Computed values

Task: estimate the LAK on r2SCAN geometries result for a Zn atom (bonded to 4 O; 3.88 Å from the defect) at an O vacancy with one H 2.2 Å away (charge -1; as H on metal; the missing O was bonded to 1 Ga and 3 Zn; the metals nearest to the vacant site are Zn at 1.5 Å, Zn at 1.9 Å, Zn at 2.1 Å, Ga at 2.3 Å and Ga at 3.4 Å) in amorphous Ga-Zn oxide (Ga:Zn = 1:1) (remark: such values missed their lab check; a learned potential made the glass; the structure isn't a minimum in HSE06; metals trap two of the electrons).
Answer: quadrupole coupling C_Q of ⁶⁷Zn 14.5 MHz

Task: estimate the LAK on r2SCAN geometries result for a Zn atom (bonded to 4 O; 3.37 Å from the defect) at an O vacancy holding one H (charge -1; as H on metal; the missing O was bonded to 4 Zn; nearest metals Zn at 1.6 Å, Zn at 1.8 Å, Zn at 1.8 Å, Zn at 2.5 Å and Zn at 3.4 Å) in amorphous gallium zinc oxide with an atomic Ga:Zn ratio of 1:5 (remark: such values missed their lab check; a learned potential made the glass; metals trap two of the electrons, and in HSE06 such forms are almost never as stable as charge +1).
Answer: quadrupole coupling C_Q of ⁶⁷Zn 29.5 MHz

Q: What does r2SCAN meta-GGA give for a Zn atom (bonded to 5 O; 2.81 Å from the defect) at interstitial H (charge +1; as a hydroxyl; nearest metals Zn at 2.3 Å, Zn at 2.4 Å, Zn at 2.5 Å, Zn at 2.5 Å and Zn at 2.8 Å) in amorphous indium zinc oxide with an atomic In:Zn ratio of 1:5 (remark: such values missed their lab check; a learned potential made the glass)?
A: The quadrupole coupling C_Q of ⁶⁷Zn is 16.4 MHz and the field-gradient asymmetry η is 0.30.

Q: What does HSE06 on r2SCAN geometries give for a Zn atom (bonded to 4 O; 2.77 Å from the defect) at an O vacancy holding one H (charge -1; as H on metal; the missing O was bonded to 1 Ga and 3 Zn; nearest metals Zn at 1.7 Å, Ga at 1.9 Å, Zn at 1.9 Å, Zn at 2.0 Å and Zn at 3.5 Å) in amorphous gallium zinc oxide with an atomic Ga:Zn ratio of 1:2 (remark: such values missed their lab check; a learned potential made the glass; it may ionize in a larger cell; metals trap two of the electrons, and in HSE06 such forms are almost never as stable as charge +1)?
A: The quadrupole coupling C_Q of ⁶⁷Zn is 14.0 MHz.

Task: estimate the r2SCAN meta-GGA result for a Zn atom (bonded to 4 O at 1.96 to 2.15 Å) in amorphous indium zinc oxide with an atomic In:Zn ratio of 1:3 (defect-free quenched configuration #6) (remark: such values missed their lab check; a learned potential made the glass).
Answer: quadrupole coupling C_Q of ⁶⁷Zn 37.8 MHz and field-gradient asymmetry η 0.55

Q: What does r2SCAN meta-GGA give for a Zn atom (neighbours O at 1.87, 1.91 and 1.93 Å; nearest metal Zn at 2.79 Å; 2.8 Å from the defect) at an O vacancy (charge +2; the missing O was bonded to 4 Zn; nearest metals Zn at 2.0 Å, Zn at 2.4 Å, Zn at 2.8 Å, Zn at 2.8 Å and Zn at 3.1 Å) in amorphous indium zinc oxide with an atomic In:Zn ratio of 1:2 (remark: such values missed their lab check; a learned potential made the glass; includes a lasting rearrangement of the glass)?
A: The quadrupole coupling C_Q of ⁶⁷Zn is 53.5 MHz and the field-gradient asymmetry η is 0.05.

Task: estimate the HSE06 on r2SCAN geometries result for a Zn atom (bonded to 4 O at 1.94 to 2.10 Å) in amorphous gallium zinc oxide with an atomic Ga:Zn ratio of 2:1 (defect-free quenched configuration #6) (remark: such values missed their lab check; a learned potential made the glass).
Answer: quadrupole coupling C_Q of ⁶⁷Zn 21.2 MHz

Task: estimate the r2SCAN meta-GGA result for a Zn atom (bonded to 5 O at 1.90 to 2.32 Å) in non-crystalline In–Ga–Zn oxide with [In]:[Ga]:[Zn] = 1:3:6 (defect-free quenched configuration #7) (remark: such values missed their lab check; a learned potential made the glass; the sign means little, as η is near 1).
Answer: quadrupole coupling C_Q of ⁶⁷Zn -13.7 MHz and field-gradient asymmetry η 0.91

Q: What does LAK on r2SCAN geometries give for a Zn atom (bonded to 4 O; to 5 O without the defect; 3.86 Å from the defect) at an O vacancy holding one H (charge -1; as H on metal; the missing O was bonded to 3 In and 1 Zn; nearest metals In at 2.0 Å, In at 2.1 Å, Zn at 2.4 Å, Zn at 3.2 Å and Zn at 3.2 Å) in amorphous In-Ga-Zn oxide (In:Ga:Zn = 2:1:3) (remark: such values missed their lab check; a learned potential made the glass; it may ionize in a larger cell; metals trap two of the electrons, and in HSE06 such forms are almost never as stable as charge +1; includes a lasting rearrangement of the glass)?
A: The quadrupole coupling C_Q of ⁶⁷Zn is 14.9 MHz.